DFT results

AlThGeSi (P-3m1)
functional: r²SCAN
energy of formation: -0.42 eV/atom

MgNiSb (Pnma)
functional: r²SCAN
energy of formation: -0.33 eV/atom

CuSrSi (P6₃/mmc)
functional: r²SCAN
energy of formation: -0.39 eV/atom

RbC₂ (P6₃/mmc)
functional: r2SCAN+rVV10
energy of formation: -0.02 eV/atom

Tc₂WSi (Fm-3m)
functional: r2SCAN+rVV10
energy of formation: -0.33 eV/atom

wurtz-kesterite SnZnLi₂S₄
functional: r²SCAN
energy of formation: -1.05 eV/atom

Th₄AcLa (P3m1)
functional: r2SCAN+rVV10
energy of formation: 0.05 eV/atom

IrBaF₆ (R-3)
functional: r²SCAN
energy of formation: -2.73 eV/atom

Pt₂K (Imma), without spin polarization
functional: r2SCAN+rVV10
energy of formation: 0.17 eV/atom

Be₂Na₂O₃ (P2₁/c)
functional: r²SCAN
energy of formation: -2.32 eV/atom

ZrSiTe (P4/nmm)
functional: optB88-vdW
energy of formation: -0.80 eV/atom

CdBr (P-3m1)
functional: r2SCAN+rVV10
energy of formation: -0.71 eV/atom

AgRh₆Ge₃As (P-6m2)
functional: r²SCAN
energy of formation: -0.45 eV/atom

PdMgSm (P-62m)
functional: r²SCAN
energy of formation: -0.68 eV/atom

Bi₂CeO₄S (P4/mmm)
functional: r2SCAN+U
energy of formation: -2.08 eV/atom

NaLuTiO4 (Pnma)
functional: r²SCAN
energy of formation: -3.25 eV/atom

MAB phase Mo2AlB2 (Cmmm)
functional: r2SCAN+rVV10
energy of formation: -0.48 eV/atom

tetragonal CoSe
functional: r²SCAN
energy of formation: -0.21 eV/atom
observed: CoSe (P63/mmc): formation enthalpy = -14.6 kcal/mol (298 K)

NaLiAl2O4 (R-3m)
functional: r²SCAN
energy of formation: -2.87 eV/atom

Y2Os5B4 (Fmmm)
functional: r²SCAN
energy of formation: -0.42 eV/atom

NbAsSe₂ (R-3m)
functional: r²SCAN
energy of formation: -0.76 eV/atom

1T-HfS₂ (P-3m1)
functional: r2SCAN+D4
energy of formation: -1.81 eV/atom

α-ThSi₂
functional: r2SCAN+rVV10
energy of formation: -0.63 eV/atom
observed: formation enthalpy = -42 kcal/mol (Cc (tetragonal, α), 298 K)

Ba2BiSbO6 (R-3)
functional: r²SCAN
energy of formation: -2.23 eV/atom

Pt₂B₂O (I4/mmm)
functional: PBE
energy of formation: -0.91 eV/atom

ThGeSe (I4/mmm)
functional: r2SCAN+rVV10
energy of formation: -1.47 eV/atom

ordered Mg₀.₇₅Zn₀.₂₅O (I4/mmm)
functional: r²SCAN
energy of formation: -2.62 eV/atom

pyrite-type CuSe₂
functional: r²SCAN
energy of formation: -0.13 eV/atom
observed: CuSe2 (phase not stated): formation enthalpy = -10.3 kcal/mol (298 K)

ZnLa₃O₅Cl (P4/nmm)
functional: r²SCAN
energy of formation: -3.17 eV/atom

cubic TiP₂O₇ (Pa-3)
functional: r²SCAN
energy of formation: -2.67 eV/atom

ordered Cs₀.₅Rb₀.₅F (P4/mmm)
functional: BEEF-vdW
energy of formation: -2.79 eV/atom

CuLaS₂ (P2₁/c)
functional: r²SCAN
energy of formation: -1.69 eV/atom